Computed values

Formula  Space group  System  Theory  Remark  Result
Ag6Mo10O33  P-1  Cd on Ag's site, site 2i at 0.49 0.45 0.76  r²SCAN with HSE06 band edges  further charges may be stable  zero phonon line (hole capture at charge 0) 2.35 eV; relaxation energy (hole capture at charge 0) 0.58 eV; mean phonon energy (hole capture at charge 0) 81 meV; classical barrier to nonradiative capture (hole capture at charge 0) 1.37 eV; emission peak if radiative (hole capture at charge 0) 1.78 eV; emission width at 300 K (hole capture at charge 0) 0.53 eV
corundum (aluminum oxide)  -  Ta incorporated on the Al sublattice (Ta$_\text{Al}$)  r²SCAN with HSE06 band edges  -  zero phonon line (hole capture at charge +1) 4.52 eV; relaxation energy (hole capture at charge +1) 1.19 eV; mean phonon energy (hole capture at charge +1) 93 meV; lower bound on the Huang Rhys factor (hole capture at charge +1) 12.8; classical barrier to nonradiative capture (hole capture at charge +1) 2.34 eV; emission peak if radiative (hole capture at charge +1) 3.34 eV